Calculated properties

With r2SCAN+rVV10, we obtain for triclinic AgCu2ZrCl8 (P-1) a DOS effective mass m_d* of the conduction band of 6.4 m0, an effective conduction band density of states (300 K) of 4e+20 cm⁻³, an energy separation to the next conduction band of the same spin of 1.83 eV, a hole mass of 11 m0, a valence-band density-of-states effective mass of 9.6 m0 and a N_V (300 K) of 7.5e+20 cm⁻³.
Calculations on monoclinic Cs2Bi2SnS6 (C2/m) with r2SCAN yield a r2SCAN-calculated gap in the absence of spin-orbit effects of 1.58 eV.
With r2SCAN, we obtain for tetragonal SrNiRuGa2 (I-4m2) a computed E_g of 0.0 eV.
With r2SCAN, we obtain for monoclinic Li3PaHf2Se6 (C2/m) a formation energy per atom of -1.4 eV per atom.